Calculated properties

At the AM05 level, Rb₂LiNiF₆ [Fm3̄m] (FM) shows a calculated bandgap energy of 0.00 eV.
At the PBEsol level, Y3Ni4Pb4 [Immm] shows a formation energy of -0.33 eV atom⁻¹.
According to SevenNet-l3i5 (machine-learned potential), Cd₃ZnTe₄ [R3m] has a bulk modulus of 36 GPa.
According to PBEsol, TaNbAu₈ [P4/m] has a formation energy of -0.04 eV atom⁻¹.